Computed values

formula  symmetry  system  method  result
CuMg<sub>2</sub>Se<sub>6</sub>  #58  wavelength: 555, thickness: 200  r²SCAN+rVV10  least plasma energy over polarisations 1.90 eV; ratio of the second-greatest to the greatest of the three principal plasma energies 0.91; reflectance at 555 nm 24 %; plasmonic quality −ε1/ε2 at 555 nm 0.00; lightness L* 56; redness a* 3
Cs<sub>2</sub>Zn<sub>3</sub>Te<sub>4</sub>  #72  -  DFT-r2SCAN  volume 35.2 Å³ per atom
ZnAl<sub>4</sub>ZrN<sub>6</sub>  #8  -  DFT-r2SCAN  net magnetic moment 0.00 μB per atom
Y<sub>4</sub>CON<sub>2</sub>  #166  -  DFT-PBEsol  volume 14.7 Å³ per atom